Within r²SCAN, an In atom (neighbours O at 2.04, 2.06, 2.11, 2.23 and 2.29 Å; nearest metal In at 3.19 Å; 2.81 Å from the defect) at interstitial H (charge 0; as H on metal; nearest metals In at 2.1 Å, In at 2.7 Å, In at 2.8 Å, Zn at 3.0 Å and In at 3.4 Å) in a-InGaZnO<sub>4</sub> at a low density of 5.53 g/cm³ (remark: a learned potential made the glass; this form is never the stable one in HSE06) is found to have a s-like net spin within the atom's PAW radius of -0.002 electrons, an α minus β p-electron population in the atom's PAW sphere of -0.001 electrons and a d-orbital spin population in the atom's PAW sphere of 0.002 electrons. The reaction As2(g) → As2* (adsorption of a growth species) on adsorbate-free InP(001) in the 2×4 mixed-dimer structure (2.77 nm² slab cell) was studied in rev-vdW-DF2//r2SCAN+rVV10 (remark: not checked against measurements; a bond of the slab itself opens), where its E<sub>ad</sub> (< 0 for a bound adsorbate) equals -2.54 eV. Within r2SCAN ΔSCF on r2SCAN+rVV10 geometries, an F atom (in C5HF6O2, which has no bond to the surface; bonded to C; one of 6 alike) of reacted hexafluoroacetylacetone (enol) (split into C5HF6O2 (with no bond to the surface) and H (on N)) on NH<sub>2</sub>/NH-terminated a-Si<sub>3</sub>N<sub>4</sub> (4.3 NH<sub>2</sub> nm⁻², 4.3 NH nm⁻²) (areal coverage of 0.86 per square nanometer) (remark: not checked against measurements; one small patch, and a learned potential made the glass; the surface is metastable, as it has a lower form; other products may be lower) is found to have a F 1s CLS w.r.t. the C-bound F site of gas-phase H(hfac) (heavy-neighbour distance 1.35 Å) of -2.30 eV, an initial-state part of the F 1s shift (relative to F bonded to C in gaseous Hhfac, 1.35 Å from its heavy neighbour) of -1.51 eV and a final-state (screening) part of the F 1s shift (relative to F bonded to C in gaseous Hhfac, 1.35 Å from its heavy neighbour) of -0.79 eV. Within PBE0-D3(BJ)//ωB97X-D3(BJ), the gas-phase dissociation SiBr(NMe2)2 → SiBr(NMe2) + NMe2 (remark: not checked against measurements) is found to have a BDE(0 K) of 2.00 eV. the F-43m SiGe host with thallium incorporated at 3.12% of the germanium lattice positions (7.3×10²⁰ cm⁻³) (ordered alloy phase, periodic dopants in the neutral charge state, undoped r2SCAN lattice vectors, spin-orbit effects omitted) was studied in LAK on r2SCAN geometries (remark: the same calculation in HSE06 missed its lab check), where its calculated doping-induced change in the separation of the host-like conduction and valence band edges equals -0.156 eV. The vacancy–As complex (V<sub>Si</sub>–As<sub>Si</sub>) in 4H-SiC (4H phase, net charge -1, total spin 1, both on silicon k sites, approximate point group C1) was studied in HSE (remark: such values missed their lab check; not corrected for spin contamination), where its electron spin dipole-dipole part of the fine-structure parameter D equals -2402 MHz and its magnitude of the transverse zero-field splitting from dipolar spin-spin coupling alone equals 564 MHz. A Zn atom (neighbours O at 1.92, 1.98 and 2.02 Å; H at 1.60 Å; nearest metal In at 2.85 Å; 1.6 Å from the defect) at interstitial H (charge -1; as H on metal; nearest metals Zn at 1.6 Å, In at 2.3 Å, In at 2.5 Å, Zn at 2.8 Å and In at 3.1 Å) in a-In-Zn-O (cation ratio In:Zn = 1:2) was studied in r²SCAN (remark: such values missed their lab check; a learned potential made the glass; the structure isn't a minimum in HSE06; usually not the lowest form at this charge; includes a lasting rearrangement of the glass), where its electric quadrupole interaction constant C_Q(⁶⁷Zn) equals -17.7 MHz and its quadrupole asymmetry parameter η equals 0.47. The etch step *NbBr2 + *Br → NbBr3(g) (the Nb is an adatom, and takes Br from the terrace) on Nb(110) with 3.3 Br/nm² on the terrace (lateral cell area of 1.23 nm²) was studied in r2SCAN+rVV10 (remark: the open-shell product is less sure), where its zero-point contribution to ΔE<sub>rxn</sub> to the separated products equals -0.04 eV. Within r2SCAN ΔSCF, the vacancy–Si complex (V<sub>O</sub>–Si<sub>In</sub>) in c-In<sub>2</sub>O<sub>3</sub> (charge +3, on the In site with 6 O at 2.13 to 2.23 Å, atom: In with 5 O at 2.10 to 2.25 Å, 2.3 Å from the defect) (remark: such values missed their lab check, which had only other elements) is found to have an In 3d binding energy shift with respect to the corresponding site in the pristine bulk of 1.56 eV, an In 3d core-level binding energy shift relative to the average over In sites in the perfect crystal of 1.53 eV, an In 3d initial-state CLS vs. the equivalent site in defect-free bulk of 1.62 eV and a screening contribution to the In 3d binding-energy shift with respect to the corresponding site in the pristine crystal of -0.06 eV. Within transition-state theory on optB88-vdW//r2SCAN+rVV10 (no better than guessing on published processes), the initial uptake of MoOF4 after the inhibitor butanethiol (100 Pa; a layer with a one-molecule gap in each cell wherever it stays) on bare TiN(100) vs. a-SiO<sub>2</sub>, σ(OH) = 4.1 nm⁻² (P<sub>prec</sub> = 10 Pa) (remark: r2SCAN+rVV10 missed its lab check on sticking probabilities; first steps on ideal surfaces, not a film's selectivity; one patch of a glass that a learned potential made; the limits are for a further step that takes 1 s or no time; the slab has a lower form; this approach missed its lab check on selectivity; uptake on TiN(100) is rough) is found to have a lower end of the estimated range of log10 of the TiN(100) versus SiO<sub>2</sub> uptake-rate ratio at 400 °C of -3.3, a lower end of the estimated range of log10 of the TiN(100) versus SiO<sub>2</sub> uptake-rate ratio at 550 °C of -5.2, a log10 of the TiN(100)/SiO<sub>2</sub> uptake rate ratio, upper limit, at 400 °C of 0.8 and a log10 of the TiN(100)/SiO<sub>2</sub> uptake rate ratio, upper limit, at 550 °C of 1.2. the aqueous conversion of [La(NH3)(H2O)7]³⁺ (square antiprismatic, singlet) to [La(NH3)(H2O)9]³⁺ (bicapped square antiprismatic, singlet) (H₂O(l) used to balance the equation) was studied in r2SCAN-D4/SMD//B3LYP-D4 with no outer waters (remark: not checked against measurements), where its ΔG⦵ at 25 °C equals 16.9 kJ mol⁻¹. The band of the N-H stretch of NH bonded to Al and Mo (one mode per cell) at the reacting site after the step N-H* + MoO2Cl2 → N-MoO2Cl* + HCl on AlN(10-10) with 1 ML NH<sub>2</sub> atop surface Al and 1 ML H atop surface N (one per site) (lateral cell size 0.9 nm²) was studied in GGA-PBEsol (remark: the product may have lower forms), where its harmonic frequency equals 3335 1/cm. *HCHO → *HCO + *H on Al<sub>3</sub>Ti(110) (Al-terminated) was studied in RPBE//rev-vdW-DF2 (remark: not checked against measurements), where its reaction energy with each species adsorbed separately equals 0.54 eV. the reaction CoCp2(g) + AlI3(g) + 5 H2(g) → CoAl(s) + 2 CH3CHCH2(g) + 2 C2H4(g) + 3/2 I2(g) was studied in ωB97M-V with measured sublimation enthalpies and rev-vdW-DF2's formation energy of the solid (remark: this method missed its lab check), where its ΔH(298 K) of reaction equals -0.32 eV. Within r2SCAN+rVV10, the reaction Si-C + NH3 → Si-NH2 + H-C of one molecule with one Si-C bond in amorphous SiBCN containing 8 atomic percent hydrogen (modeled as Si<sub>28</sub>B<sub>24</sub>N<sub>54</sub>C<sub>8</sub>H<sub>10</sub>) (site-averaged over 3 representative bonds) (remark: barely checked against measurements; the glass is a bond-switching model; this glass's gap and easiest reactions may be those of defects; probably about 0.2 eV too low, to judge by coupled cluster on molecules; many such bonds gave no path; at some sites the attacked bond doesn't fully break; the search may have missed a lower form; at some sites a higher saddle may lie on the way; at some sites the H passes by way of another atom) is found to have a ΔE‡ (relative to the separated gas molecule and glass) of 5.02 eV. Within r2SCAN with semicore states, an In atom (bonded to 5 O at 2.05 to 2.25 Å) in amorphous In-Ga-Zn oxide (In:Ga:Zn = 2:2:1) (defect-free, quenched sample 8) (remark: such values missed their lab check, which had only other elements; a learned potential made the glass; the sign means little, as η is near 1) is found to have a ¹¹⁵In NMR quadrupolar coupling parameter C_Q of 244 MHz. Within GGA-PBEsol, vacancy-compensated Mg-doped Pca2₁ Hf<sub>0.5</sub>Zr<sub>0.5</sub>O<sub>2</sub>, Mg on 6.25% of cation sites and vacancies on 3.12% of O sites ((001) film, 0% biaxial strain, Hf<sub>15</sub>Zr<sub>15</sub>Mg<sub>2</sub>O<sub>62</sub> SQS cell, single domain, axis 1 = long axis, axis 3 ∥ P (fluorite reference)) (remark: not checked against measurements) is found to have an elastic constant C<sub>11</sub> of 337 GPa, an elastic constant C<sub>22</sub> of 368 GPa, an elastic constant C<sub>33</sub> of 377 GPa, an elastic constant C<sub>23</sub> of 128 GPa, an elastic constant C<sub>13</sub> of 107 GPa and an elastic constant C<sub>12</sub> of 137 GPa. polar orthorhombic (Pca21) ZrO2 with Ti on 6.25% of the cation sites ((001) film at -2% biaxial strain, one quasi-random Zr30Ti2O64 cell, single domain, axis 1 the long one and 3 along the polarization as counted from fluorite) was studied in r2SCAN+rVV10, where its clamped-ion piezoelectric stress constant e33 equals 0.70 C/m², its e33 − e33^(0), with e33^(0) the clamped-ion term equals -1.73 C/m² and its frozen-ion elastic constant C33 equals 436 GPa. Within B3LYP-D4/C-PCM, the gallium silicate model compound Si(OH)<sub>3</sub>-OGa(OH)<sub>2</sub>(H<sub>2</sub>O) undergoing Si–O rupture through acidic hydrolysis with H<sub>3</sub>O⁺ in aqueous medium (3 extra explicit H2O, [etchant] = 1 M, associative pathway) (remark: this method missed its lab check; the metal has fewer neighbors than in many solids, so may react far more easily than its film; the metal may hold too few waters; forms with a further bridge, which can be much lower, were left out) is found to have a free energy difference at 25 °C between the two points that fix the ωB97M-V barrier (upper minus lower) of 80.9 kJ mol⁻¹. Within LC-ωPBE-D3(BJ)/SMD//B3LYP-D4, Si–O bond cleavage in Si(OSiH<sub>3</sub>)<sub>2</sub>(OH)-OSiH<sub>3</sub> (SiO<sub>2</sub> cluster model) by HF with H<sub>3</sub>PO<sub>4</sub> in aqueous solution (associative route in 1 M pre-associated etchant with 3 extra explicit solvent waters) (remark: this method missed its lab check; in ωB97M-V/SMD it lies below a neighboring minimum, so is no barrier from that side) is found to have a G<sub>rel</sub> of the 2nd TS (H transfer, 25 °C, reference: reactants at infinite separation) of 42.0 kJ mol⁻¹. Within r2SCAN+rVV10, SiH3(NMe2) adsorbed on bare GaAs(110) (molecular adsorption, coverage 0.74 nm⁻²) is found to have a deformation energy of the substrate of 0.33 eV, an energy cost of distorting the adsorbate from its free geometry to its adsorbed geometry of 0.26 eV, an interaction term of the adsorption energy, with adsorbate and surface in their deformed geometries of -1.55 eV and a nonlocal vdW term of the adsorption energy of -0.39 eV. Within ωB97M-V/SMD//B3LYP-D4, the aqueous reaction Si(NH<sub>2</sub>)(OH)<sub>2</sub>-NH<sub>2</sub> + HF + H<sub>3</sub>O⁺ (Si–N cleavage, silicon nitride cluster model) (associative route in 1 M pre-associated etchant with 3 extra explicit solvent waters) (remark: this method missed its lab check; the change with temperature is unreliable; ωB97M-V's Si-N barriers are far below those from measured etch rates) is found to have a free energy of activation ΔG<sub>act</sub> (80 °C, max. rise from reactants or any prior minimum) of 47.3 kJ mol⁻¹ and a log10 of the Eyring rate constant per bond (s⁻¹) at 80 °C and 1 M preassociated etchant of 5.9. the elementary step CH<sub>2</sub>C* + * → CHC* + H* on Ir(111) was studied in optB88-vdW//rev-vdW-DF2 (remark: the same calculation in rev-vdW-DF2 missed its lab check), where its activation energy from the adsorbed reactant equals 1.50 eV. The H–C complex (H<sub>i</sub>–C<sub>O</sub>) in monoclinic HfO<sub>2</sub> [P2<sub>1</sub>/c, no. 14] (O site type: 3 × Hf at mean 2.08 Å, spin polarization 1 μB at q = +2 and 0 μB at q = +1) was studied in HISS (remark: it has rearranged away from the named sites; one charge is never the lowest (negative U)), where its total mass-weighted distortion ΔQ (+2/+1) equals 2.41 amu^½ Å and its largest atom displacement on changing charge state, +2/+1 equals 0.23 Å.